Calculated properties

Al (space group P4132), (001) surface, 10.4 Å film | r²SCAN | surface energy σ: 0.9 J/m² [measured: Al (fcc, Fm-3m): mean surface energy 1.14 J/m²]
Ta₃Nb₂VN₃ (space group No. 8) | MS2 | D(E) averaged from about 0.4 eV below to about 0.4 eV above EF: 0.442 states/eV per atom